Calculated properties

Crystal; Symmetry; System; Theory; Remark; Result
RhBr3; C2/m, no. 12; two-dimensional (2D) nanosheet, 4 layers; HSE06+D3; -; "nearest-neighbor distance averaged over all atoms 2.474 Å; height difference Δz between the highest and lowest atoms 21.56 Å; mean layer spacing 6.256 Å"
CoIn6; P4/mmm, no. 123; -; r2SCAN+SOC; -; D(E) averaged from about 0.4 eV below to about 0.4 eV above EF 0.576 states/eV per atom
Cs2MnCl4; C2/m; Fe substituting for Mn, 1 in 4; DFT (PBEsol); -; "lattice parameter a 7.127 Å; b-axis lattice constant 7.126 Å; cell length c 9.035 Å; average distance from the dopant site to its 6 nearest neighbors 2.470 Å; ΔV_atom/V_atom -0.658 %"
keithconnite (Pd20Te7); -; iodine replacing tellurium (I_Te) (12-fold site), 1 in 14; r2SCAN+rVV10; -; D(E) averaged from about 0.4 eV below to about 0.4 eV above EF 0.438 states/eV per atom
Sc3CAs; Cmcm, no. 63; neutral interstitial arsenic (As_i), 30-atom cell; DFT-LDA; -; D(E) averaged from about 0.4 eV below to about 0.4 eV above EF 0.682 states/eV per atom
ZrAuZn2(110) surface; Fm-3m, no. 225; 4.5 Å film; r2SCAN+SOC; -; E_vac − EF 4.06 eV
MgY2Ni; P4/mmm, no. 123; aluminum replacing nickel (Al_Ni), 25% Al; DFT (PBEsol); -; D(E) averaged from about 0.4 eV below to about 0.4 eV above EF 0.829 states/eV per atom
In7P6As; Cm, no. 8; antimony replacing phosphorus (Sb_P) (site 6 of 6), 5.56% Sb; DD-r2SCANH; doubtful: differences from other cells or methods may come from unequal k-meshes, smearings or other settings; "computed widest DOS gap near the Fermi level EF 1.319 eV; computed E_LUMO − E_HOMO 1.319 eV"